Computed values

## In3Al2B3P8 (space group P222, #16)
r²SCAN results
remark: doubtful
average electron effective mass: 0.29 mₑ

## Li3WO3F3 (space group R3, #146)
LDA results
remark: doubtful
average electron effective mass: 5.96 mₑ

## Mo2SSe2Te (space group Cm, #8)
HISS results
remark: doubtful
average electron effective mass: 0.53 mₑ

## BaBePH (space group P3m1)
r²SCAN+D4 results
average electron effective mass: 0.92 mₑ

## Rb2PdBr4Cl2 (space group I4/mmm, #139)
TASK results
average electron effective mass: 0.84 mₑ

## Tl2SnFCl5 (space group I4mm, #107)
r²SCAN results
average electron effective mass: 0.55 mₑ

## Rb4CdP2 (space group R-3m, #166)
r²SCAN+D3(BJ) results
average electron effective mass: 0.28 mₑ

## CaPb2O2Cl2 (space group C2/m)
r²SCAN+rVV10 results
average electron effective mass: 0.50 mₑ